DFT results

At the r2SCAN level, the (100) surface plane of Mn2CrCGe in No. 140 (t_film = 10.4 Å) (remark: doubtful: it includes the strain energy of another functional's geometry) shows a surface energy of 1.50 J/m2.
At the r2SCAN+SOC level, the (11-20) surface plane of intermetallic PdAuIn in No. 166 (t_film = 4.4 Å) (remark: doubtful: it includes the strain energy of another functional's geometry) shows a surface energy of 0.83 J/m2.